DFT results

Bi4O9Y2 (C2/m, No. 12) was studied in vdW-DF-C09 (remark: doubtful: it includes the strain energy of another functional's geometry), where its formation energy equals -2.23 eV/atom.
Within DFT (LDA), RuGe4 (P3121) (remark: doubtful: it includes the strain energy of another functional's geometry) is found to have a formation energy of -0.12 eV/atom.
In5BP3Sb3 (P3m1) was studied in MACE-MPA-0 (machine-learned potential), where its volume equals 28.7 Å³/atom.
Within ωB97X, Cl3H (P21/m, No. 11) is found to have an onset of strong absorption (10 per μm) of 9.474 eV, a reflectance at 589 nm of 4.269 %, a refractive index at 589 nm of 1.521, an extinction coefficient at 589 nm of 0.000, a refractive index at 193 nm of 1.605 and an extinction coefficient at 193 nm of 0.000.
SiSe2 (silicon diselenide) (Ibam, No. 72) (-1.5% uniaxial strain along [100]) was studied in HSE06+D3, where its theoretical smallest direct gap equals 3.257 eV and its hole mass (harmonic mean over directions) equals 1.429 m_e.
Ni3Pt5 (I-4m2, No. 119) was studied in MACE-MPA-0 (machine-learned potential), where its shear modulus (Hill average) equals 74.91 GPa, its Young's modulus (Hill average) equals 202.9 GPa, its elastic constant C11 equals 297.2 GPa, its elastic constant C12 equals 202.3 GPa, its elastic constant C13 equals 195.0 GPa and its elastic constant C33 equals 310.5 GPa.
Within PBEsol+SOC, Ba3Gd2Se6 (I4/mmm) (on the lattice of Ba3Lu2Se6) is found to have a largest spin moment on one atom of 6.729 μB and a largest orbital moment on one atom, in size of 0.043 μB.
Within vdW-DF-cx, ordered PbS0.4Se0.2Te0.4 (I4mm, No. 107) (at 2 GPa) is found to have a volume of 29.3 Å³/atom.
GeO3Zr (R3m, No. 160) was studied in DFT-HSE06 (remark: doubtful: two programs disagree under PBEsol), where its formation energy equals -2.55 eV/atom.
Within rSCAN, RuRh3Co2 (P3m1) is found to have a magnetic moment of 0.80 μB/atom.
Within DFT-r2SCAN, Al2Cu (I41/amd, No. 141) is found to have a lattice constant a of 2.785 Å, a lattice constant c of 22.86 Å, a density of 4.403 g/cm³ and a mean distance to the nearest neighbour of 2.575 Å. As measured, Al2Cu (khatyrkite, I4/mcm) has a density of 4.42 g/cm³ (calculated from X-ray cell, natural crystal with minor Zn).
Within DFT-r2SCAN, Se7Sn5 (P-3m1, No. 164) is found to have a density of states within about 0.4 eV of the Fermi level of 0.413 states/eV per atom.